Computed values

When HfKCsF6 (P312) is calculated with DFT-r2SCAN (remark: doubtful: two programs disagree under PBEsol), the lattice constant c is 5.793 Å and the mean distance from the Hf site to its 6 nearest neighbours is 2.007 Å. We ran DFT-HSE06 on Ga2CuAsS2 (I-4m2) (-2% strain applied along the [100] axis) and found that its lattice constant c is 16.53 Å, its density is 4.713 g/cm³, its mean distance to the nearest neighbour is 2.340 Å, its shortest distance from S to its first shell of neighbours is 2.324 Å and its mean transverse strain is 0.531 %. When BiMgO3 (R-3) (-1% isotropic strain within the (10-10) plane) is calculated with DFT-HSE06, the lattice constant c is 14.81 Å, the density is 7.102 g/cm³, the mean distance to the nearest neighbour is 2.059 Å, the shortest distance from Bi to its first shell of neighbours is 2.090 Å, the longest distance from Bi to its first shell of neighbours is 2.343 Å and the strain normal to the (10-10) plane is 0.754 %. When β-Sn (I41/amd) (+1% uniaxial strain along [100]) is calculated with DFT-r2SCAN, the lattice constant c is 3.199 Å, the density is 7.129 g/cm³, the mean distance to the nearest neighbour is 3.048 Å, the shortest distance from Sn to its first shell of neighbours is 3.048 Å, the longest distance from Sn to its first shell of neighbours is 3.199 Å and the mean transverse strain is -0.351 %. Experimentally, unstrained Sn (tetragonal, I41/amd) has a = 5.83, c = 3.18 Å (298 K). Experimentally, unstrained Sn (β (white), I41/amd) has a density of 7290 kg/m³ (293 K).